## breaking of the Ge-Si bond in a cluster model of SiGe, GeH<sub>2</sub>(SiH<sub>3</sub>)-SiH<sub>3</sub>, by HF with H<sub>3</sub>O⁺ participation in the aqueous phase, 1 M pre-complexed etchant, +3 explicit H2O, direct reaction, no adduct formed
r2SCAN-D4/SMD//B3LYP-D4 results
remark: this method missed its lab check; the change with temperature is unreliable; ωB97M-V's barriers for Ge and SiGe are far above those from measured etch rates
log10 of the Eyring rate per bond in s⁻¹ (80 °C, 1 mol/L of preassociated etchant): -24.7

## aqueous cleavage of the Si-O bond of Si(OSi(OH)3)2F-OSi(OH)3 (a cluster model of SiO2) by water, associative route in pure H₂O, 3 explicit waters in addition to the reactants
PBE0-D3(BJ)/SMD//B3LYP-D4 results
remark: this method missed its lab check; the change with temperature is unreliable
log10 of the Eyring rate per bond in s⁻¹ (80 °C, in pure water): 2.3
log10 of the Eyring rate per bond in s⁻¹ (160 °C, in pure water): 2.8

## the aqueous cleavage of the Ge-H bond of GeH(GeH3)2-H (a cluster model of germanium) by water, 1 further explicit water, in pure water, direct path with no adduct
LC-ωPBE-D3(BJ)/SMD//B3LYP-D4 results
remark: this method missed its lab check; the change with temperature is unreliable; ωB97M-V's barriers for Ge and SiGe are far above those from measured etch rates
log10 of the Eyring rate per bond in s⁻¹ (80 °C, in pure water): -20.9
log10 of the Eyring rate per bond in s⁻¹ (160 °C, in pure water): -15.9

## aqueous-phase hydrolytic Si–Br bond scission facilitated by H<sub>3</sub>PO<sub>4</sub> in the Si(SiH<sub>3</sub>)<sub>3</sub>–Br cluster representing a halogen-etched Si surface, with 3 extra explicit water molecules and 1 M etchant, via an associative route
r2SCAN-D4/SMD//B3LYP-D4 results
remark: this method missed its lab check; the change with temperature is unreliable; rough, as its top isn't a saddle
log10 of the Eyring rate per bond in s⁻¹ (80 °C, 1 mol/L of etchant): 5.1
log10 of the Eyring rate per bond in s⁻¹ (160 °C, 1 mol/L of etchant): 4.9

## reaction of the OH⁻ anion with Si(OH)F<sub>2</sub>–OSiH<sub>3</sub> (model compound for SiO<sub>2</sub>) that cleaves the Si–O linkage in water, with 3 extra explicit water molecules and 1 M etchant, via an associative route
PBE0-D3(BJ)/SMD//B3LYP-D4 results
remark: this method missed its lab check; the change with temperature is unreliable
log10 of the Eyring rate per bond in s⁻¹ (80 °C, 1 mol/L of etchant): 4.4

## reaction of the OH⁻ anion with In(OH)F(H<sub>2</sub>O)–OIn(OH)<sub>2</sub>(H<sub>2</sub>O) (model compound for In<sub>2</sub>O<sub>3</sub>) that cleaves the In–O linkage in water, reactants plus 3 explicit H2O, etchant conc. 1 M, hydrolysis route
ωB97M-V/C-PCM//B3LYP-D4 results
remark: this method missed its lab check; the change with temperature is unreliable; the metal has fewer neighbors than in many solids, so may react far more easily than its film; the metal may hold too few waters; ωB97M-V's barriers on metals are below measured ones; forms with a further bridge, which can be much lower, were left out
log10 of the Eyring rate per bond in s⁻¹ (80 °C, 1 mol/L of etchant): 7.1

## the aqueous cleavage of the B-O bond of [BF3-OH]⁻ by HF with H3O⁺, 3 further explicit waters, etchant at 1 mol/L, its parts already together, direct path with no adduct
ωB97M-V/C-PCM//B3LYP-D4 results
remark: this method missed its lab check; the change with temperature is unreliable
log10 of the Eyring rate per bond in s⁻¹ (80 °C, 1 mol/L of preassociated etchant): 3.8

## aqueous cleavage of the Hf-O bond of Hf(OH)3-OHf(OH)3 (a cluster model of HfO2) by oxalic acid, microsolvated by 3 extra waters, 1 mol/L etchant, metal binds the entering ligand first
PBE0-D3(BJ)/SMD//B3LYP-D4 results
remark: this method missed its lab check; the change with temperature is unreliable; rough, as its top isn't a saddle; the metal has fewer neighbors than in many solids, so may react far more easily than its film; the metal may hold too few waters; ωB97M-V's barriers on metals are below measured ones; forms with a further bridge, which can be much lower, were left out
log10 of the Eyring rate per bond in s⁻¹ (80 °C, 1 mol/L of etchant): 4.8

## HF-mediated Si–N bond breaking with H<sub>3</sub>O⁺ participation in the Si(NH<sub>2</sub>)<sub>3</sub>-N(SiH<sub>3</sub>)<sub>2</sub> cluster model of SiN_x in aqueous media, microsolvated by 3 additional H2O, c(preassociated etchant) = 1 mol/L, associative path
PBE0-D3(BJ)/SMD//B3LYP-D4 results
remark: this method missed its lab check; the change with temperature is unreliable; probably overstates the barrier, as another protonated group would leave first; ωB97M-V's Si-N barriers are far below those from measured etch rates
log10 of the Eyring rate per bond in s⁻¹ (80 °C, 1 mol/L of preassociated etchant): 1.5

## Si–O bond cleavage in Si(OH)F<sub>2</sub>-OSiH<sub>3</sub> (SiO<sub>2</sub> cluster model) by two HF molecules in aqueous solution, microsolvated by 3 additional H2O, c(preassociated etchant) = 1 mol/L, associative path
r2SCAN-D4/SMD//B3LYP-D4 results
remark: this method missed its lab check; the change with temperature is unreliable
log10 of the Eyring rate per bond in s⁻¹ (80 °C, 1 mol/L of preassociated etchant): 6.8

## HF-induced Ge-Ge bond breaking in Ge(GeH<sub>3</sub>)<sub>2</sub>(OH)-GeH<sub>3</sub> (a germanium cluster model) in water, direct reaction in 1 M etchant without forming an adduct, 3 extra explicit solvent waters
PBE0-D3(BJ)/SMD//B3LYP-D4 results
remark: this method missed its lab check; the change with temperature is unreliable; ωB97M-V's barriers for Ge and SiGe are far above those from measured etch rates
log10 of the Eyring rate per bond in s⁻¹ (80 °C, 1 mol/L of etchant): -9.0

## the aqueous oxidation of the Si-H bond of SiH(SiH3)2-H (a cluster model of silicon) by H2O2, 3 further explicit waters, etchant at 1 mol/L, multistep oxidation
PBE0-D3(BJ)/SMD//B3LYP-D4 results
remark: this method missed its lab check; the change with temperature is unreliable
log10 of the Eyring rate per bond in s⁻¹ (80 °C, 1 mol/L of etchant): -8.0

## aqueous-phase scission of the Si-C linkage by OH⁻ in the Si(OSiH<sub>3</sub>)(OH)<sub>2</sub>-CH<sub>3</sub> cluster representing an organosilicate low-κ dielectric, with 3 extra explicit water molecules and 1 M etchant, via an associative route
PBE0-D3(BJ)/SMD//B3LYP-D4 results
remark: this method missed its lab check; the change with temperature is unreliable; B3LYP-D4 and ωB97M-V disagree, so the saddle may be misplaced
log10 of the Eyring rate per bond in s⁻¹ (80 °C, 1 mol/L of etchant): -7.5

## aqueous cleavage of the Si-N bond of SiF3-N(SiH3)2 (a cluster model of silicon nitride) by HO2⁻ (keeping its O-O bond), with 3 extra explicit water molecules and 1 M etchant, via an associative route
r2SCAN-D4/SMD//B3LYP-D4 results
remark: this method missed its lab check; the change with temperature is unreliable; ωB97M-V's Si-N barriers are far below those from measured etch rates
log10 of the Eyring rate per bond in s⁻¹ (80 °C, 1 mol/L of etchant): 3.4

## the aqueous cleavage of the Si-N bond of Si(NH2)(OH)2-NHSiH3 (a cluster model of silicon nitride) by OH⁻, 3 further explicit waters, etchant at 1 mol/L, associative path
PBE0-D3(BJ)/SMD//B3LYP-D4 results
remark: this method missed its lab check; the change with temperature is unreliable; probably overstates the barrier, as another protonated group would leave first; ωB97M-V's Si-N barriers are far below those from measured etch rates
log10 of the Eyring rate per bond in s⁻¹ (80 °C, 1 mol/L of etchant): 4.0

## Ge-O bond breaking by HF(aq) in GeO<sub>2</sub> modeled as a GeF<sub>3</sub>-OGe(OH)<sub>3</sub> cluster, with 3 extra explicit water molecules and 1 M etchant, via an associative route
PBE0-D3(BJ)/SMD//B3LYP-D4 results
remark: this method missed its lab check; the change with temperature is unreliable
log10 of the Eyring rate per bond in s⁻¹ (80 °C, 1 mol/L of etchant): 9.0

## F⁻-assisted reaction SiF<sub>3</sub>-OSi(OH)<sub>3</sub> + H2O (aq, Si-O cleavage, SiO<sub>2</sub> cluster model), with 3 extra explicit water molecules and 1 M etchant, via an associative route
ωB97M-V/C-PCM//B3LYP-D4 results
remark: this method missed its lab check; the change with temperature is unreliable
log10 of the Eyring rate per bond in s⁻¹ (80 °C, 1 mol/L of etchant): 2.5

## aqueous cleavage of the In-N bond of [In(OH)3-NH2]⁻ (a cluster model of InN in an alkali) by water, hydrolysis in pure water, 3 additional explicit water molecules
PBE0-D3(BJ)/SMD//B3LYP-D4 results
remark: this method missed its lab check; the change with temperature is unreliable; the metal has fewer neighbors than in many solids, so may react far more easily than its film; the metal may hold too few waters; ωB97M-V's barriers on metals are below measured ones
log10 of the Eyring rate per bond in s⁻¹ (80 °C, in pure water): 9.1
log10 of the Eyring rate per bond in s⁻¹ (160 °C, in pure water): 9.9

## aqueous cleavage of the Si-O bond of Si(OH)2-O in the ring Si(OH)2O(Si(OH)2O) (a cluster model of strained SiO2) by acid hydrolysis with H3O⁺, with 3 extra explicit water molecules and 1 M etchant, via an associative route
LC-ωPBE-D3(BJ)/SMD//B3LYP-D4 results
remark: this method missed its lab check; the change with temperature is unreliable; the vibrations don't confirm a saddle; probably too high, as the hydronium must stay beside the bond
log10 of the Eyring rate per bond in s⁻¹ (80 °C, 1 mol/L of etchant): 4.7
log10 of the Eyring rate per bond in s⁻¹ (160 °C, 1 mol/L of etchant): 4.4

## aqueous-phase acid hydrolysis by H<sub>3</sub>O⁺ of the Si–O linkage in tin silicate modeled as the cluster Si(OH)<sub>3</sub>-OSn(OH)<sub>3</sub>, with 3 extra explicit water molecules and 1 M etchant, via an associative route
r2SCAN-D4/SMD//B3LYP-D4 results
remark: this method missed its lab check; the change with temperature is unreliable; the metal has fewer neighbors than in many solids, so may react far more easily than its film; the metal may hold too few waters; forms with a further bridge, which can be much lower, were left out
log10 of the Eyring rate per bond in s⁻¹ (80 °C, 1 mol/L of etchant): 3.9
log10 of the Eyring rate per bond in s⁻¹ (160 °C, 1 mol/L of etchant): 5.6

## the aqueous cleavage of the Si-C bond of SiF3-CH3 (a cluster model of a low-k organosilicate) by water, 1 further explicit water, in pure water, associative path
LC-ωPBE-D3(BJ)/SMD//B3LYP-D4 results
remark: this method missed its lab check; the change with temperature is unreliable; a lower path may exist
log10 of the Eyring rate per bond in s⁻¹ (80 °C, in pure water): -15.0
log10 of the Eyring rate per bond in s⁻¹ (160 °C, in pure water): -11.3

## aqueous cleavage of the Hf-O bond of Hf(OH)3-OSi(OH)3 (a cluster model of a silicate of Hf) by acid hydrolysis with H3O⁺, reactants plus 3 explicit H2O, etchant conc. 1 M, hydrolysis route
PBE0-D3(BJ)/SMD//B3LYP-D4 results
remark: this method missed its lab check; the change with temperature is unreliable; the metal has fewer neighbors than in many solids, so may react far more easily than its film; the metal may hold too few waters; ωB97M-V's barriers on metals are below measured ones; forms with a further bridge, which can be much lower, were left out
log10 of the Eyring rate per bond in s⁻¹ (80 °C, 1 mol/L of etchant): 4.2
log10 of the Eyring rate per bond in s⁻¹ (160 °C, 1 mol/L of etchant): 5.6

## Ge-S bond breaking by H<sub>3</sub>PO<sub>4</sub>(aq) in GeS<sub>2</sub> modeled as a GeH<sub>2</sub>(OH)-SGeH<sub>3</sub> cluster, direct reaction in 1 M etchant without forming an adduct, 3 extra explicit solvent waters
PBE0-D3(BJ)/SMD//B3LYP-D4 results
remark: this method missed its lab check; the change with temperature is unreliable
log10 of the Eyring rate per bond in s⁻¹ (80 °C, 1 mol/L of etchant): -0.1
log10 of the Eyring rate per bond in s⁻¹ (160 °C, 1 mol/L of etchant): 0.4

## the aqueous cleavage of the Ge-Ge bond of Ge(GeH3)F2-GeH3 (a cluster model of germanium) by HF, 3 further explicit waters, etchant at 1 mol/L, direct path with no adduct
r2SCAN-D4/SMD//B3LYP-D4 results
remark: this method missed its lab check; the change with temperature is unreliable; ωB97M-V's barriers for Ge and SiGe are far above those from measured etch rates
log10 of the Eyring rate per bond in s⁻¹ (80 °C, 1 mol/L of etchant): -9.2

## the aqueous cleavage of the Si-O bond of Si(OSiH3)2(CH3)-OSiH3 (a cluster model of a low-k organosilicate) by water (helped by F⁻), 3 further explicit waters, etchant at 1 mol/L, associative path
r2SCAN-D4/SMD//B3LYP-D4 results
remark: this method missed its lab check; the change with temperature is unreliable
log10 of the Eyring rate per bond in s⁻¹ (80 °C, 1 mol/L of etchant): -3.7

## AcOOH-mediated oxidation of the silicon model compound SiHF<sub>2</sub>–SiH<sub>3</sub> at its Si–Si bond in water, 3 more waters included explicitly, 1 mol dm⁻³ etchant, oxidation proceeds stepwise
LC-ωPBE-D3(BJ)/SMD//B3LYP-D4 results
remark: this method missed its lab check; the change with temperature is unreliable
log10 of the Eyring rate per bond in s⁻¹ (80 °C, 1 mol/L of etchant): 0.3

## the aqueous cleavage of the Si-C bond of Si(OH)3-CH2Cl (a cluster model of a low-k film, as made or after a plasma) by HF, 3 further explicit waters, etchant at 1 mol/L, associative path
LC-ωPBE-D3(BJ)/SMD//B3LYP-D4 results
remark: this method missed its lab check; the change with temperature is unreliable
log10 of the Eyring rate per bond in s⁻¹ (80 °C, 1 mol/L of etchant): -12.6

## aqueous cleavage of the Ti-N bond of Ti(OOH)(OH)2-NHTi(OH)3 (a cluster model of titanium nitride in peroxide) by HF, microsolvated by 3 extra waters, 1 mol/L etchant, metal binds the entering ligand first
LC-ωPBE-D3(BJ)/SMD//B3LYP-D4 results
remark: this method missed its lab check; the change with temperature is unreliable; the metal has fewer neighbors than in many solids, so may react far more easily than its film; the metal may hold too few waters; ωB97M-V's barriers on metals are below measured ones; forms with a further bridge, which can be much lower, were left out
log10 of the Eyring rate per bond in s⁻¹ (80 °C, 1 mol/L of etchant): 7.2

## hydrolytic cleavage of the silicon–carbon bond in Si(OH)F<sub>2</sub>-CH<sub>2</sub>SiH<sub>3</sub> (a molecular model for SiC or SiCO) by liquid water, associative route in pure H₂O, 3 explicit waters in addition to the reactants
r2SCAN-D4/SMD//B3LYP-D4 results
remark: this method missed its lab check; the change with temperature is unreliable
log10 of the Eyring rate per bond in s⁻¹ (80 °C, in pure water): -9.8
log10 of the Eyring rate per bond in s⁻¹ (160 °C, in pure water): -7.2

## aqueous cleavage of the Si-O bond of SiF2-O in the ring SiF2O(SiH2O)2 (a cluster model of strained SiO2) by water (helped by H3PO4), with 3 extra explicit water molecules and 1 M etchant, via an associative route
LC-ωPBE-D3(BJ)/SMD//B3LYP-D4 results
remark: this method missed its lab check; the change with temperature is unreliable
log10 of the Eyring rate per bond in s⁻¹ (80 °C, 1 mol/L of etchant): 3.6
log10 of the Eyring rate per bond in s⁻¹ (160 °C, 1 mol/L of etchant): 3.4

## In–N bond cleavage by aqueous H<sub>3</sub>PO<sub>4</sub> in [In(OH)<sub>3</sub>–NH<sub>2</sub>]⁻ (a cluster model of InN in alkaline solution), microsolvated by 3 extra waters, 1 mol/L etchant, metal binds the entering ligand first
r2SCAN-D4/SMD//B3LYP-D4 results
remark: this method missed its lab check; the change with temperature is unreliable; the metal has fewer neighbors than in many solids, so may react far more easily than its film; the metal may hold too few waters; ωB97M-V's barriers on metals are below measured ones
log10 of the Eyring rate per bond in s⁻¹ (80 °C, 1 mol/L of etchant): 5.2
log10 of the Eyring rate per bond in s⁻¹ (160 °C, 1 mol/L of etchant): 6.7

## Si-O bond breaking by HF(aq) in SiO<sub>2</sub> modeled as a SiF<sub>3</sub>-OSi(OH)<sub>3</sub> cluster, with 3 extra explicit water molecules and 1 M etchant, via an associative route
DLPNO-CCSD(T)/CBS//B3LYP-D4 plus ωB97M-V/SMD solvation results
remark: this method missed its lab check; the change with temperature is unreliable
log10 of the Eyring rate per bond in s⁻¹ (80 °C, 1 mol/L of etchant): 5.8